Computed values

Dy$_{2}$O$_{3}$ (space group Ia-3), Dy-site Cr, site 8a: 0 0 0 by r2SCAN with HSE06 band edges → number of unpaired spins in the +3 charge state (4f electrons not counted) 0.00, number of unpaired spins in the +2 charge state (4f electrons not counted) 1, number of unpaired spins in the +1 charge state (4f electrons not counted) 2, number of unpaired spins in the 0 charge state (4f electrons not counted) 3, number of unpaired spins in the -1 charge state (4f electrons not counted) 4, number of unpaired spins in the -2 charge state (4f electrons not counted) 5